{"formula": "K2PO3F", "sg": "Pnma", "xc": "DFT (r2SCAN)", "stiffness coefficient c11 [GPa]": 57.1, "stiffness coefficient c12 [GPa]": 16.4, "stiffness coefficient c13 [GPa]": 19.6, "stiffness coefficient c22 [GPa]": 57.9, "stiffness coefficient c23 [GPa]": 21.5, "stiffness coefficient c33 [GPa]": 62.1}